DFT results

## VSi$_2$ in P6$_2$22, C40 structure, in tension along [2-1-10], other stresses relaxed
PBEsol results
true tensile stress (at 1% tensile strain): 3.62 GPa
true tensile stress (at 2.5% tensile strain): 8.53 GPa
true tensile stress (at 5% tensile strain): 15.5 GPa
true tensile stress (at 7.5% tensile strain): 21.0 GPa
true tensile stress (at 10% tensile strain): 25.2 GPa
true tensile stress (at 12.5% tensile strain): 28.3 GPa

## SiO$_2$ in P4$_1$2$_1$2, α-cristobalite structure, in tension along [100], other stresses relaxed
r2SCAN results
true tensile stress (at 8.8% tensile strain): 5.84 GPa
true tensile stress (at 9.1% tensile strain): 6.33 GPa
true tensile stress (at 9.4% tensile strain): 6.86 GPa
true tensile stress (at 10% tensile strain): 7.88 GPa
true tensile stress (at 12.5% tensile strain): 11.9 GPa
true tensile stress (at 15% tensile strain): 16.0 GPa

## Ge in Fd$\bar{3}$m, ordered alloy with Al on 1 of 16 Ge sites, neutral Ge15Al cell of symmetry F-43m, in tension along [111], other stresses relaxed
r2SCAN results
true tensile stress (at 15% tensile strain): 14.1 GPa
true tensile stress (at 17.5% tensile strain): 14.8 GPa
true tensile stress (at 18.6% tensile strain): 15.0 GPa
true tensile stress (at 20% tensile strain): 14.8 GPa
true tensile stress (at 22.5% tensile strain): 14.0 GPa

## AlN in F-43m, in tension along [100], other stresses relaxed
RPBE results
true tensile stress (at 1% tensile strain): 1.84 GPa
true tensile stress (at 2.5% tensile strain): 4.83 GPa
true tensile stress (at 5% tensile strain): 10.4 GPa
true tensile stress (at 7.5% tensile strain): 16.5 GPa
true tensile stress (at 10% tensile strain): 23.0 GPa
true tensile stress (at 12.5% tensile strain): 29.9 GPa

## Ru in P6$_3$/mmc, ordered alloy with Te on 1 of 16 Ru sites, neutral Ru15Te cell of symmetry P-6m2, in tension along [0001], other stresses relaxed
PBEsol results
true tensile stress (at 12.5% tensile strain): 35.8 GPa
true tensile stress (at 13.8% tensile strain): 35.0 GPa
true tensile stress (at 15% tensile strain): 33.9 GPa

## Mo in Im$\bar{3}$m, ordered alloy with In on 1 of 16 Mo sites, neutral Mo15In cell of symmetry Pm-3m, in tension along [100], other stresses relaxed
r2SCAN results
true tensile stress (at 12.5% tensile strain): 23.7 GPa
true tensile stress (at 15% tensile strain): 23.1 GPa

## NiGe in Pnma, MnP-type structure, axes b < a < c, in tension along [010], other stresses relaxed
RPBE results
true tensile stress (at 1% tensile strain): 0.86 GPa
true tensile stress (at 2.5% tensile strain): 2.21 GPa
true tensile stress (at 5% tensile strain): 4.44 GPa
true tensile stress (at 7.5% tensile strain): 6.50 GPa
true tensile stress (at 10% tensile strain): 8.43 GPa
true tensile stress (at 12.5% tensile strain): 10.2 GPa

## TiN in Fm-3m, ordered alloy with C on 1 of 8 N sites, neutral Ti8N7C cell of symmetry Fm-3m, in tension along [100], other stresses relaxed
r2SCAN results
true tensile stress (at 1% tensile strain): 5.29 GPa
true tensile stress (at 2.5% tensile strain): 12.0 GPa
true tensile stress (at 5% tensile strain): 20.4 GPa
true tensile stress (at 7.5% tensile strain): 26.2 GPa
true tensile stress (at 10% tensile strain): 29.6 GPa
true tensile stress (at 12.5% tensile strain): 31.2 GPa

## GaN in F$\bar{4}$3m, in tension along [100], other stresses relaxed
PBEsol results
true tensile stress (at 15% tensile strain): 32.6 GPa
true tensile stress (at 17.5% tensile strain): 38.6 GPa
true tensile stress (at 20% tensile strain): 44.4 GPa
true tensile stress (at 22.5% tensile strain): 49.8 GPa
true tensile stress (at 25% tensile strain): 54.7 GPa
true tensile stress (at 27.5% tensile strain): 59.0 GPa

## NbN in Fm$\bar{3}$m, in uniaxial strain normal to (111), lateral lattice held
r2SCAN results
remark: in r2SCAN the structure is unstable, or nearly so, even before it's strained
true tensile stress (at 36% tensile strain): 76.8 GPa
true tensile stress (at 39% tensile strain): 79.7 GPa
true tensile stress (at 42% tensile strain): 81.9 GPa
true tensile stress (at 45% tensile strain): 83.6 GPa
true tensile stress (at 48% tensile strain): 84.7 GPa
true tensile stress (at 51% tensile strain): 85.3 GPa

## CoAl in Pm-3m, in uniaxial strain normal to (111), lateral lattice held
RPBE results
true tensile stress (at 36% tensile strain): 28.5 GPa

## Ni3Si in Pm-3m, L12 structure, in tension along [111], other stresses relaxed
RPBE results
remark: past the first instability in r2SCAN
true tensile stress (at 10% tensile strain): 21.6 GPa
true tensile stress (at 12.5% tensile strain): 24.5 GPa
true tensile stress (at 15% tensile strain): 26.5 GPa
true tensile stress (at 17.5% tensile strain): 27.7 GPa
true tensile stress (at 20% tensile strain): 28.3 GPa
true tensile stress (at 22.5% tensile strain): 28.5 GPa

## W in Im$\bar{3}$m, ordered alloy with Zr on 1 of 16 W sites, neutral W15Zr cell of symmetry Pm-3m, in tension along [100], other stresses relaxed
RPBE results
true tensile stress (at 1% tensile strain): 3.75 GPa
true tensile stress (at 2.5% tensile strain): 8.86 GPa
true tensile stress (at 5% tensile strain): 15.8 GPa
true tensile stress (at 7.5% tensile strain): 20.7 GPa
true tensile stress (at 10% tensile strain): 24.0 GPa
true tensile stress (at 12.5% tensile strain): 26.0 GPa

## GaSb in F$\bar{4}$3m, under a constant hydrostatic pressure of 4 GPa, in tension along [111], other stresses relaxed, stress and strain counted from the hydrostatic state
PBEsol results
true tensile stress (at 15% tensile strain): 12.5 GPa
true tensile stress (at 17.5% tensile strain): 13.3 GPa
true tensile stress (at 20% tensile strain): 13.6 GPa
true tensile stress (at 22.5% tensile strain): 13.5 GPa
true tensile stress (at 25% tensile strain): 12.6 GPa

## V in Im-3m, in tension along [111], other stresses relaxed
RPBE results
true tensile stress (at 15% tensile strain): 13.2 GPa
true tensile stress (at 17.5% tensile strain): 16.3 GPa
true tensile stress (at 20% tensile strain): 19.3 GPa
true tensile stress (at 22.5% tensile strain): 21.9 GPa
true tensile stress (at 25% tensile strain): 24.3 GPa

## Cu in Fm$\bar{3}$m, ordered alloy with Os on 1 of 16 Cu sites, neutral Cu15Os cell of symmetry Im-3m, in tension along [110], other stresses relaxed
PBEsol results
true tensile stress (at 8.1% tensile strain): 5.28 GPa
true tensile stress (at 8.8% tensile strain): 5.02 GPa
true tensile stress (at 10% tensile strain): 4.07 GPa

## WC in P-6m2, WC-type structure, under a constant hydrostatic tension of 2 GPa, in tension along [0001], other stresses relaxed, stress and strain counted from the hydrostatic state
RPBE results
remark: past the first instability in r2SCAN
true tensile stress (at 27.5% tensile strain): 99.0 GPa
true tensile stress (at 30% tensile strain): 98.6 GPa
true tensile stress (at 32.5% tensile strain): 97.1 GPa
true tensile stress (at 35% tensile strain): 94.4 GPa

## ZnO in P6$_3$mc, wurtzite structure, in uniaxial strain normal to (10-10), lateral lattice held
r2SCAN results
true tensile stress (at 1.2% tensile strain): 2.50 GPa
true tensile stress (at 3% tensile strain): 6.15 GPa
true tensile stress (at 6% tensile strain): 11.9 GPa
true tensile stress (at 9% tensile strain): 17.2 GPa
true tensile stress (at 12% tensile strain): 21.8 GPa
true tensile stress (at 15% tensile strain): 25.1 GPa

## Nb in Im-3m, in tension along [111], other stresses relaxed
r2SCAN results
true tensile stress (at 10% tensile strain): 6.21 GPa
true tensile stress (at 12.5% tensile strain): 9.32 GPa
true tensile stress (at 15% tensile strain): 12.6 GPa
true tensile stress (at 17.5% tensile strain): 15.5 GPa
true tensile stress (at 20% tensile strain): 18.3 GPa
true tensile stress (at 22.5% tensile strain): 20.9 GPa

## RuSi in Pm-3m, in tension along [221], other stresses relaxed
r2SCAN results
remark: past the first instability in r2SCAN
true tensile stress (at 7.5% tensile strain): 15.1 GPa
true tensile stress (at 10% tensile strain): 18.5 GPa
true tensile stress (at 12.5% tensile strain): 20.6 GPa
true tensile stress (at 15% tensile strain): 21.9 GPa
true tensile stress (at 17.5% tensile strain): 22.5 GPa
true tensile stress (at 20% tensile strain): 22.7 GPa

## GaAs in F$\bar{4}$3m, ordered alloy with Sn on 1 of 8 Ga sites, neutral Ga7SnAs8 cell of symmetry F-43m, in tension along [111], other stresses relaxed
r2SCAN results
true tensile stress (at 15% tensile strain): 10.8 GPa
true tensile stress (at 16.4% tensile strain): 10.9 GPa
true tensile stress (at 17.5% tensile strain): 10.9 GPa
true tensile stress (at 18.1% tensile strain): 10.7 GPa
true tensile stress (at 18.8% tensile strain): 10.4 GPa
true tensile stress (at 20% tensile strain): 9.24 GPa

## KTaO$_3$ in Pm$\bar{3}$m, cubic perovskite structure, in tension along [110], other stresses relaxed
r2SCAN results
remark: run without spin, though a magnetic state lies lower at the highest stress; past the first instability in r2SCAN
true tensile stress (at 45% tensile strain): 60.7 GPa